Calculated properties

ordered Hg0.2Cd0.8S0.2Se0.8 (#160), at the lattice parameters of HgZn4SSe4 | GGA-PBEsol | theoretical energy band gap 0.26 eV
ZnLi7 (#225) | r²SCAN | theoretical energy band gap 0.00 eV
Zr3GeO8 (#121), 4.5 GPa | HSE | theoretical energy band gap 5.81 eV
TaV2Si6 (#21), 5 GPa | SG4 | theoretical energy band gap 0.00 eV
C6H4ClNO2 (P1), at 4 GPa | HSE06+D3(BJ) | theoretical energy band gap 3.89 eV
Y2Ni3AlGe4 (#115) | GGA-PBEsol | theoretical energy band gap 0.00 eV
triclinic tetrathiafulvalene (C6H4S4), 3 GPa | DSH | theoretical energy band gap 3.05 eV
MgMnO2 (P21/m), +0.75% shear strain between [100] and [010] | HSEsol | theoretical energy band gap 3.71 eV
C2H6Cl5SeTa (Cmc21), at 2 GPa | rev-vdW-DF2 | theoretical energy band gap 2.17 eV
Pd2AgSn (#123) | optPBE-vdW (remark: doubtful: it relaxed to a cell whose proportions differ from the given one's by over 8%) | theoretical energy band gap 0.00 eV
AuAgCl5 (#12) | SG4 | theoretical energy band gap 0.00 eV
HfTi4MoSi4 (#83), -1.2% uniaxial deformation along [110] | r²SCAN | theoretical energy band gap 0.00 eV
TiGeO4 (#82), (001) biaxial strain, ε_∥ = +1.5%, ε_⊥ = 0 | DD-RSH-CAM | theoretical energy band gap 9.41 eV
CSe2 (#136), 3 GPa | HLE17 | theoretical energy band gap 1.79 eV
CoAu3In4 (P-3m1) | GGA-PBEsol | theoretical energy band gap 0.00 eV
D019 WCo3, (0001) biaxial strain, ε_∥ = +2.4%, ε_⊥ = 0 | HSEsol | theoretical energy band gap 0.00 eV
ordered Mg0.25Cd0.75S0.5Se0.5 (#160) | HSE | theoretical energy band gap 1.95 eV
BaZn2Si2O7 (#63), +3% shear deformation between [100] and [001] | HSE | theoretical energy band gap 5.26 eV
Ba2Tl2O5 (Ima2) | r2SCANh | theoretical energy band gap 0.00 eV
MnPtSe3S (#6), ↑↑↓ | rev-vdW-DF2 | theoretical energy band gap 0.00 eV
Ti4CuAl5 (P4/mmm) | LDA | theoretical energy band gap 0.00 eV
InTeS (#14) | revTPSS | theoretical energy band gap 0.00 eV
SrCuBi (#187) | WC | theoretical energy band gap 0.00 eV
K3Mg2F7 (#139), -1% isotropic strain within the (001) plane | HSE | theoretical energy band gap 9.14 eV
Ni2BC (#9) | OFR2 | theoretical energy band gap 0.00 eV
C17H13F3O5S (#2), 0.5 GPa | DD-r2SCANH | theoretical energy band gap 3.45 eV
Se (C2/c), at 2 GPa | rev-vdW-DF2 | theoretical energy band gap 0.32 eV; vs expt.: Se (hexagonal (grey, metallic), P3121) at ambient pressure: band gap 1.79 eV (300 K)
Ru2Ir9Co (#123), -1% isotropic strain within the (100) plane | optPBE-vdW | theoretical energy band gap 0.00 eV
ZrAu5Ag2 (#139), at the lattice parameters of ZrPd5Ag2 | r²SCAN | theoretical energy band gap 0.00 eV
MgHg2S3 (Cc) | GGA-PBEsol | theoretical energy band gap 0.62 eV
ZnIn3AsSe4 (#1) | PBE0 | theoretical energy band gap 2.33 eV
CaTaN2 (#141) | HSE | theoretical energy band gap 0.00 eV